According to PET-OMat-S (machine-learned potential), tungsten at the plutonium position (WPu) in PuRuB$_4$ (space group Cmmm) (substitution level 1/4) (remark: not the ground state) has a substitution energy of 3.85 eV. According to DFT-PBEsol, nitrogen at the carbon position (NC) (next to 3 Mn and 3 Ti) in MnTi$_3$C$_2$As$_2$ (space group P3m1) (substitution level 1/8) has a substitution energy of -1.31 eV. At the DFT-HSE06 level, Sn substituting for In in Y3Rh3In2 (space group P63/mcm) (1 in 8) shows a substitution energy of -0.18 eV. At the r2SCAN+SOC level, hafnium at the lanthanum position (HfLa) in La$_2$Cu$_2$O$_5$ (space group P4$_2$/m) (substitution level 1/8) (remark: doubtful: it includes the strain energy of another functional's geometry) shows a substitution energy of 0.01 eV. At the DFT-HSE06 level, indium at the bismuth position (InBi) (next to 8 Bi and 4 Ca) in CaLaBi$_6$ (space group P4/mmm) (substitution level 1/24) (remark: doubtful: it includes the strain energy of another functional's geometry) shows a substitution energy of 0.01 eV. According to DFT-PBEsol, zirconium at the titanium position (ZrTi) in Ti$_3$Se$_4$ (space group P6$_3$/m) (substitution level 1/12) has a substitution energy of -0.21 eV. According to rev-vdW-DF2, zinc at the platinum position (ZnPt) (site 1 of 4) in CoPt$_4$Ni$_3$Si$_8$ (space group Pm) (substitution level 1/8) (remark: doubtful: it includes the strain energy of another functional's geometry) has a substitution energy of 2.26 eV. At the DFT-PBEsol level, rhodium at the nickel position (RhNi) in PtNiCu$_2$ (space group I4/mmm) (substitution level 1/8) shows a substitution energy of 0.44 eV. According to DFT-HSE06, tin at the germanium position (SnGe) (site 2 of 5) in Ge$_5$Si (space group P2$_1$) (substitution level 1/20) has a substitution energy of 0.39 eV. According to DFT-r2SCAN, copper at the zinc position (CuZn) in ScAg$_2$ZnF$_7$ (space group Imm2) (substitution level 1/4) has a substitution energy of 2.30 eV. According to DFT-r2SCAN, vanadium at the niobium position in Sr$_3$Nb$_2$O$_7$ (space group I4/mmm) (substitution level 1/4) has a substitution energy of -0.88 eV. According to r2SCAN+D4, aluminum at the zinc position (AlZn) (site 2 of 2) in MgBe$_2$Zn$_2$S$_5$ (space group R3m) (substitution level 1/6) (remark: doubtful: it includes the strain energy of another functional's geometry) has a substitution energy of 1.48 eV. At the DFT (LDA) level, nitrogen at the phosphorus position (NP) (next to 2 Ga and 2 In) in ordered In$_{0.5}$Ga$_{0.5}$P$_{0.5}$As$_{0.5}$ (space group Pmm2) (substitution level 1/8) (remark: doubtful: it includes the strain energy of another functional's geometry) shows a substitution energy of 0.74 eV. According to r2SCAN+rVV10, magnesium at the calcium position (MgCa) in ordered Ba$_{0.5}$Ca$_{0.5}$PtGa (space group P$\bar{3}$m1) (substitution level 1/4) (remark: doubtful: it includes the strain energy of another functional's geometry) has a substitution energy of 0.60 eV. At the optPBE-vdW level, antimony at the tellurium position (Sb$_{\mathrm{Te}}$) (site 3 of 4) in Mo$_3$VTe$_8$ (space group P$\bar{6}$m2) (substitution level 1/24) shows a substitution energy of 1.07 eV. According to DFT (LDA), indium at the tin position (InSn) (site 3 of 3) in Ru$_5$Sn$_7$ (space group I4mm) (substitution level 1/21) (remark: doubtful: it includes the strain energy of another functional's geometry) has a substitution energy of 0.38 eV.